DFT results

* Pm3̄m ZrRu(100) on a Pmc2₁ AlInN₂(010) [wurtzite (10-10)] substrate: r2SCAN+rVV10 shortest interfacial contact distance 2.08 Å, dipole-induced potential shift at the interface 0.21 eV
* Fm3̄m NiSi₂(111) on a R3̄c AlF₃(101̄1) substrate: r2SCAN+rVV10 shortest interfacial contact distance 1.80 Å, dipole-induced potential shift at the interface -2.52 eV
* P6/mmm TiB₂(0001) on a Fd3̄m MgSc₂S₄(100) substrate: r2SCAN+rVV10 shortest interfacial contact distance 2.36 Å
* Pm3̄m NdCd(110) on a R3̄m RbHoO₂(101̄4) substrate: r2SCAN+rVV10 shortest interfacial contact distance 2.28 Å, dipole-induced potential shift at the interface 2.59 eV
* Pm3̄m ScAl₃(100) on an I4₁/amd ZrSiO₄(110) substrate: r2SCAN+rVV10 shortest interfacial contact distance 1.82 Å, dipole-induced potential shift at the interface 0.24 eV
* P6/mmm SrPd₅(101̄0) on a Fm3̄m SnTe(111) substrate: r2SCAN+rVV10 shortest interfacial contact distance 2.54 Å, dipole-induced potential shift at the interface 1.19 eV
* P2₁/m Nb₂Se₃(101̄) on an I4̄2d AgGaSe₂(110) substrate: r2SCAN+rVV10 shortest interfacial contact distance 3.10 Å, dipole-induced potential shift at the interface 0.13 eV
* Pm3̄m LaSn₃(110) on an Imma MgB₇(010) substrate: r2SCAN+rVV10 shortest interfacial contact distance 2.34 Å, dipole-induced potential shift at the interface 0.71 eV
* Fd-3m YRh2(100) on I-42d SiO2(100): r2SCAN+rVV10 shortest interfacial contact distance 2.17 Å
* Pm3̄m TiTc(110) on a Fd3̄m Si(110) substrate: r2SCAN+rVV10 shortest interfacial contact distance 2.32 Å, dipole-induced potential shift at the interface -0.38 eV
* Fm-3m Ni(111) on P63/mmc Li3P(0001): r2SCAN+rVV10 shortest interfacial contact distance 2.26 Å, dipole-induced potential shift at the interface 3.07 eV
* Fm3̄m HfN(100) on a F4̄3m AlAs(110) substrate: r2SCAN+rVV10 shortest interfacial contact distance 2.66 Å, dipole-induced potential shift at the interface -2.79 eV
* P42/mnm RuO2(100) on Cmcm La3TaO7(001): r2SCAN+rVV10 shortest interfacial contact distance 1.91 Å, dipole-induced potential shift at the interface 0.28 eV
* Fddd TiSi₂(111) on a F4̄3m CdTe(110) substrate: r2SCAN+rVV10 shortest interfacial contact distance 2.56 Å, dipole-induced potential shift at the interface 0.20 eV
* P4/nmm SnO(001) on a P4̄m2 Si₃Ge(110) [diamond structure (100)] substrate: r2SCAN+rVV10 shortest interfacial contact distance 2.56 Å, dipole-induced potential shift at the interface -0.81 eV
* Fm-3m Pt(100) on Pnnm RuAs2(101): r2SCAN+rVV10 shortest interfacial contact distance 2.43 Å, dipole-induced potential shift at the interface 1.01 eV